DFT results

GGA-PBEsol predicts that IrGe2 (Pnnm) has a formation energy of -0.3 eV per atom. HSE gives Si5Ge (P3m1) a formation energy of 0.0 eV per atom.